| Crystal | Space group | Case | Method | Remark | Result |
|---|---|---|---|---|---|
| amorphous InGaZnO4 of low density (4.75 g/cm³) | - | O atom (neighbours Ga at 1.84 Å (which has 4 O), In at 2.12 Å (3 O), Zn at 2.13 Å (4 O), In at 2.21 Å (6 O); 3.18 Å from the defect) at an O vacancy holding one H (charge -1; as H on metal; the missing O was bonded to 3 In; nearest metals In at 1.7 Å, In at 1.7 Å, In at 2.2 Å, Zn at 3.1 Å and Zn at 3.3 Å) | HSE06 on r2SCAN geometries | such values missed their lab check; a learned potential made the glass; it may ionize in a larger cell; metals trap two of the electrons, and in HSE06 such forms are almost never as stable as charge +1 | C_Q(¹⁷O) -1.64 MHz; ηQ 0.24 |
| Cu | Fm-3m | ordered alloy with Pb on 1 of 16 Cu sites, neutral Cu15Pb cell of symmetry Im-3m, in tension along [110], other stresses relaxed | r²SCAN | - | elastic strain energy per atom under a tensile strain of 10% 20.5 meV/atom |
| a-In–Ga–Zn–O with cation ratio In:Ga:Zn = 2:1:3 | - | In atom (bonded to 6 O at 2.12 to 2.30 Å) (the higher in coupling of 2 such), melt-quench model no. 3, without defects | HSE06 on r2SCAN geometries | such values missed their lab check, which had only other elements; a learned potential made the glass | QCC C_Q for In-115 232 MHz |
| clean β-Ga2O3(010) slab | - | surface Ga atom (bonded to 3 O, and to Cl of the adsorbate; 0.1 Å below the adsorbate-free surface's top heavy atom; one of 4 alike) beside reacted SiCl4 (split into Cl2Si (on O) and 2 × Cl (on Ga)), surface coverage 0.73 nm⁻² | r2SCAN ΔSCF on r2SCAN+rVV10 geometries | its lab check passed, but had no case like this; the surface is metastable, as it has a lower form; its calibration, in a metal, may not carry over; other products may be lower | EB(Ga 2p3/2) (adsorbate-free surface E_vac = 0, calibrated to one experimental line) 1123.52 eV |
| (0001) face of wurtzite-structure ZnO after hydroxylation, carrying 5.6 OH bridges per nm² | - | N atom (in C5H14NOSn; bonded to 2 C and Sn, and to Zn of the surface) of the adsorbed product of the step O-Sn(iPr)(NMe2)2* + H2O → O-Sn(iPr)(NMe2)(OH)* + HNMe2 (earlier: Sn(iPr)(NMe2)3 binds at O-H and loses NMe2 as HNMe2), surface coverage 0.92 nm⁻² | HSE06 ΔSCF on r2SCAN+rVV10 geometries | its lab check passed, but had no case like this; the slab has an unscreened polarization field; the slab's own field lowers the top's lines by roughly 0.2 eV against the substrate's; the product may have lower forms | EB(N 1s) (adsorbate-free surface E_vac = 0, calibrated to one experimental line) 401.45 eV |
| A-lanthana | - | nearest-neighbor Zr(La)–F(O) pair, charge -1, spin 1/2, on the O site with 6 La at a mean 2.73 Å, about C1 symmetry, nucleus: La with 7 O at 2.40 to 3.01 Å, 3.74 Å from the atom with the most spin | r2SCAN on HSE06 geometries | the cell is far too small for this state | net unpaired spin inside the atomic Voronoi polyhedron 0.107 electrons |
| elementary step SiH2Cl2* → SiH2Cl* + Cl* on the Si-precovered (7.6 per nm²) Si-terminated IrSi(011) surface, axes b < a < c | - | cell cross-section 1.57 nm^2 | harmonic transition-state theory on RPBE//rev-vdW-DF2 | the surface itself rearranges | common logarithm of the rate constant of the back reaction in s⁻¹ per site, at 300 °C and unit coverages -1.3 |
| sulfur adatom on palladium (111) | - | - | GGA-PBEsol | the same calculation in r2SCAN+rVV10 missed its lab check on barriers | hopping barrier along the easiest diffusion direction 0.394 eV |
| cadmium telluride | F-43m, cubic | under uniaxial compression along [100], all other stress components relaxed | r²SCAN | past the first instability in r2SCAN | ε_trans (⊥ load, ⊥ [010]) at ε_axial = −30% 12.8 % |
| Ge(111), with one H on each top Ge atom | - | etch step (*Ge)GeCl3 + HCl(g) → *GeH + GeCl4(g) (HCl breaking the last Ge-Ge back bond), 1.25 nm² cell | HSE06-D3(BJ)//r2SCAN+rVV10 with a ωB97M-V cluster correction | r2SCAN+rVV10 missed its lab check on barriers | activation energy from the adsorbed state 2.58 eV; E(TS) − E(separated reactants) 2.34 eV; reverse activation energy relative to the adsorbed products 2.09 eV; overall reaction barrier, taken as the greatest climb from any state to a later one on the energy profile including desorption 2.58 eV |
| a-In–Ga–Zn–O with cation ratio In:Ga:Zn = 1:4:1 | - | O atom (bonded to 2 Ga and 1 Zn at 1.84 to 2.03 Å), melt-quench model no. 8, without defects | HSE06 on r2SCAN geometries | such values missed their lab check; a learned potential made the glass | C_Q(¹⁷O) 3.84 MHz |
| monoclinic ZrO2 | P21/c | La on Zr's site next to N on O's site, charge +3, spin 1/2, on the O site with 3 Zr at a mean 2.09 Å, about C1 symmetry, nucleus: La with 6 O at 2.21 to 2.43 Å and 1 N at 3.00 Å, part of the defect, 3.0 Å from the atom with the most spin | HSE06 | the isotropic part lacks core polarization | lanthanum-139 principal hyperfine constant closest to zero -2.65 MHz; middle eigenvalue of the ¹³⁹La hyperfine interaction tensor (ordered by absolute value) -3.69 MHz; largest-magnitude principal value of the HFC tensor A(¹³⁹La) -4.13 MHz |
| Mo3Si | Pm-3n | Fe migration by the vacancy mechanism, on Mo's site, paired with a vacancy of Mo | r²SCAN | - | iron Bader net charge in the minimum-energy state 0.14 e; Fe magnetic moment in the lowest-energy configuration 2.39 μB; relaxation volume in the lowest-energy state -8.9 Å3; minimum Fe-Mo distance in the ground state 2.43 Å; minimum Fe-Si distance in the ground state 2.65 Å |
| H/Si(100)-(2×1) at 1 ML coverage (one H on each dimerized Si) | - | band of the bend of CH bonded to two C (the 6th highest in wavenumber of 7 such; one mode per cell) at the reacting site after the step Si-H* + CoCp2 → Si-C5H5* + CoH(C5H5), supercell cross-section 1.2 nm² | GGA-PBEsol | not checked against measurements; the product may have lower forms | IIR per cell (E ⊥ surface) 44 km/mol |
| α-quartz silica | - | nearest-neighbor Sn(Si)–Mg(Si) pair, lowest-energy configuration for each charge state | DD-r2SCAN | not checked against measurements | relaxation volume in charge state -2 with the Fermi level at the valence band maximum 26.8 Å3; relaxation volume for q = -2, EF at the CBM -14.6 Å3; dE_f/dε_∥ ((001) biaxial strain, tension positive, charge state -2, EF = E_VBM) -140 meV/%; strain derivative of the defect formation energy for uniaxial stress along [100] (tensile strain positive), charge state -2, EF at the VBM, minimum over defect orientations -96 meV/%; formation energy change per unit tensile strain under [100] uniaxial stress, highest value over orientations, q = -2, EF at the valence band maximum -40 meV/% |
| HfZrO4 | Pc | La on Zr's site next to a vacancy of O, polar orthorhombic phase, Hf and Zr in alternate (001) planes, charge +1, on the O site with 2 Zr at 2.04 to 2.16 Å and 1 Hf at 2.13 Å, atom: Hf with 6 O at 2.02 to 2.15 Å, 2.4 Å from the defect | r²SCAN | - | ground-state Bader charge of Hf 2.59 e; Hf Bader charge variation ΔQ with respect to the perfect lattice -0.07 e |
| GaN(0001), with three F for every four top Ga atoms, after adsorbing 1.0 HF per nm² | - | removal of one surface atom as GaF3(g), 1.05 nm² cell | r2SCAN+rVV10 | not checked against measurements; an upper bound; the polar slab has an unscreened field | energy cost of removal at the easiest site found, with any ligands abstracted from the surface 6.02 eV |
| extra Rh atom in PSG with P:Si = 1:8 | - | charge state +1, EF at midgap, averaged over the lowest-energy site of each cell | HSE06 on r2SCAN geometries | not checked against measurements; the glass is a bond-switching model | solution energy relative to a free Rh atom -2.03 eV |
| a-In–Ga–Zn–O with cation ratio In:Ga:Zn = 2:1:2 | - | O atom (bonded to 2 Ga and 2 Zn; 3.45 Å from the defect) at an O vacancy (charge 0; the missing O was bonded to 1 In, 1 Ga and 1 Zn; nearest metals Ga at 1.7 Å, Zn at 1.8 Å, Zn at 2.6 Å, In at 2.9 Å and Ga at 3.7 Å) | LAK on r2SCAN geometries | such values missed their lab check; a learned potential made the glass | C_Q(¹⁷O) -2.32 MHz |
| monolayer SiGeSeTe adopting the SnS structure, with Si and Se located above Ge and Te | - | coherent switching, fixed cell | GGA-PBEsol | not checked against measurements; the gap closes away from the polar form, so it's sensitive to the k-mesh | switching barrier Eb 78.62 meV per 4-atom cell |
| Mo-N scission by OH⁻ at an oxidized Mo nitride surface (aqueous, cluster model MoO2(OH)-NHMoO2OH) | - | 3 extra explicit H2O, [etchant] = 1 M, hydrolysis pathway | LC-ωPBE-D3(BJ)/SMD//B3LYP-D4 | this method missed its lab check; the change with temperature is unreliable; the metal has fewer neighbors than in many solids, so may react far more easily than its film; the metal may hold too few waters; ωB97M-V's barriers on metals are below measured ones; forms with a further bridge, which can be much lower, were left out | log10(k_Eyring/s⁻¹) per bond at 80 °C with 1 mol/L etchant 12.3 |
| V_O + 2H defect close to the β-Ga2O3(-201)/amorphous Al2O3 interface | - | 3.3 Å inside β-phase Ga2O3 from interface #1 | r²SCAN | one site in one model; a metastable level in HSE06; the passivant doesn't stay bonded at the defect; the same calculation in HSE06 missed its lab check | (+4/+3) defect level above EV of β-Ga2O3 2.81 eV |
| glassy Y2Si2O7 | - | one Ne atom, most stable site in a single supercell, center 2.5 Å from the nearest unperturbed host atom, shortest guest–host distance d(Ne–O) = 2.59 Å, static | r2SCAN+rVV10 | a learned potential made the glass | harmonic vibrational frequency of the guest's highest mode with the glass atoms frozen 200 cm^-1; 2nd highest harmonic normal-mode frequency of the gas species with the glass network fixed 150 cm^-1; guest harm. vib. freq. (3rd highest, glass fixed) 90 cm^-1 |
| step in which adsorbed cyclo[CH(SiCl2)CHCHCHCH] gives up Cl to the Mo/Si-terminated MoSi2(110) surface of tetragonal MoSi2, leaving cyclo[CH(SiCl)CHCHCHCH]* | - | - | optB88-vdW//rev-vdW-DF2 | not checked against measurements | surface reaction energy ΔE, each adsorbate in its own cell -0.01 eV |